Computed values

* O vacancy holding one H in amorphous Ga-Zn oxide (Ga:Zn = 1:2), at E_F = E_CBM, against ½O2 and ½H2: DD-PBE0 (remark: a learned potential made the glass; not checked against measurements; some of its traps are shallow in r2SCAN, and may ionise in a larger cell) formation energy spread (1σ) over sites at charge -1 0.45 eV
* Ti2InC MAX phase: r2SCAN + Boltzmann transport with electron-phonon scattering (remark: this method missed its lab check on Hall coefficients for a constant mean free path; so anisotropic that a polycrystal's value can lie far from the mean) ordinary low-field Hall coefficient R_H for B ∥ a at 295 K (negative for electrons) -2.62 ×10⁻¹⁰ m³/C, 295 K low-field ordinary Hall coefficient (B along c, electrons negative, holes positive) 1.39 ×10⁻¹⁰ m³/C, orientation-averaged normal Hall coefficient at 295 K (low field, negative for n-type conduction) -1.28 ×10⁻¹⁰ m³/C, phonon-limited μ_H at 295 K (from directional averages) 11 cm²/(V s)
* Ag_ad on free-standing ML h-BN: r2SCAN+rVV10 (remark: such values missed their lab check) donor level (0/+1) above E_v 0.51 eV, vacuum-referenced (+1/0) charge transition level -5.53 eV, acceptor level (−1/0) above E_v 4.17 eV, vacuum-referenced (0/-1) charge transition level -1.87 eV
* 4H-SiC, B in an interstitial position, 4H polytype, charge +3, atom: C with 1 B at 1.74 Å and 4 Si at 1.93 to 2.05 Å, 1.7 Å from the defect: HSE06 ΔSCF on r2SCAN geometries (remark: such values missed their lab check) carbon 1s core-electron binding energy minus its value at the same site in the defect-free lattice 2.20 eV, C 1s XPS chemical shift vs. the mean of all carbon sites in the defect-free crystal 2.23 eV
* the aqueous reaction H2O + Ge(OH)3(OGeF2(OH)) → GeF2(OH)2 + Ge(OH)4, undissociated molecules at 1 mol/L in pure water, no explicit solvent: r2SCAN-D4/SMD//B3LYP-D4 (remark: checked against only a few measurements) reaction Gibbs energy Δ_rG at 25 °C -7.8 kJ mol⁻¹
* amorphous SiO2 with 4.1 OH/nm², reaction O-H* + AlEt3 → O-AlEt2* + C2H6 (AlEt3 = triethylaluminium) at a full inhibitor layer of (dimethylamino)trimethylsilane (bound by SiMe3(NMe2) + H* → SiC3H9* + C2H7N; 2.8 per nm²), 1.45 nm² slab cell, gas phase at 10 Pa: transition-state theory on rev-vdW-DF2//r2SCAN+rVV10 (remark: not checked against measurements; one patch of a glass that a learned potential made; the slab has a lower form; with estimated vibrations) activation energy of the reaction from the adsorbed state, from the local Arrhenius slope at 250 °C 1.69 eV, log10 k_fwd (k_fwd in s⁻¹, adsorbed reactant) at 250 °C -6.4, log10 of the reverse rate constant in s⁻¹ at 250 °C -18.4, log10 of the reaction probability per surface collision at 250 °C -19.3
* the gas-phase ion-pair formation e⁻ + ReOCl → ReCl⁺ + O⁻ + e⁻: B2GP-PLYP-D3(BJ)//ωB97X-D3(BJ) (remark: not checked against measurements; includes a large, rough spin-orbit shift) thermochemical threshold at 0 K 13.41 eV
* amorphous hydrogenated silicon carbide (a-SiC:H) containing 42 at.% hydrogen (Si40C44H60 model), reaction Si-Si + NH3 → Si-NH2 + H-Si of one molecule with one Si-Si bond, single representative site, bond length 2.31 Å, nearest neighbors 1 H, 2 C and 1 Si for the attacked Si and 2 C and 2 Si for the leaving Si, whose other bonds lie at 103°, 113° and 114° to the breaking bond: transition-state theory on r2SCAN+rVV10 (remark: not checked against measurements; the glass is a bond-switching model; other bonds change too; no tunnelling or back reaction) log10 prefactor (s⁻¹, incl. ZPE term, 900 °C) 12.5